Simulation summary

| formula | symmetry | method | remark | theoretical band-gap energy [eV] |
|---|---|---|---|---|
| Sr24HoIr7O48 | P-1 | HSE06 | 4f levels left out | 0.00 |